Computed values

At the r²SCAN level, the (100) surface of Mg7Bi16PbO48 (Fmmm) shows a surface energy of 1.01 J/m^2.

At the r²SCAN level, the (103) surface of AgGe15Te8Se8 (P1) shows a surface energy of 0.24 J/m^2.

At the r²SCAN level, the (001) surface of PtZrLa (P4/nmm) shows a surface energy of 0.98 J/m^2.

At the r²SCAN level, the (112) surface of Fe4Co (I4/mmm) shows a surface energy of 2.81 J/m^2.